At the DSH level, NbGaO<sub>4</sub> in F-43m shows a calculated direct gap E<sub>g</sub>,dir of 9.236 eV.
At the DFT-r2SCAN level, Sr2MnSeO6 in I4/m (remark: not the ground state; doubtful: the gap is so narrow that the bands may be crossed or inverted) shows a calculated bandgap energy of 0.03 eV.